Calculated properties

Cs3RbBr3I [Amm2] was studied in AM05, where its electron effective mass equals 0.37 m0.
Within DFT-LDA, Hf2SnGeO8 [Cmmm] (remark: doubtful: it includes the strain energy of another functional's geometry) is found to have a formation energy from the elements of -2.89 eV/atom.
stannite-type CuMn2InSe4 [I-42m] (ε_biax = -1.5% in the (001) plane) was studied in r2SCAN meta-GGA, where its atomic volume equals 24.4 Å3/atom.
GaInS2 [R-3m] was studied in optB88-vdW, where its formation energy from the elements equals -0.62 eV/atom.
Within evGW@r2SCAN, Cs2NaInH6 [Fm-3m] (pressurized to 1.5 GPa) is found to have a computed bandgap of 3.83 eV.
Within DFT (PBEsol), TiTaGe [Pmmn] (remark: without LO-TO splitting) is found to have a highest Γ-point phonon frequency of 269 cm⁻¹.
Within HSE12, Nb4C3 [R3m] is found to have a density of states N(E) averaged over approximately EF ± 0.2 eV of 0.181 states/eV per atom.
Within r2SCAN meta-GGA, Cr3WSb8 [P422] is found to have a lowest zone-center optical phonon frequency (negative if imaginary) of 48.39 cm⁻¹.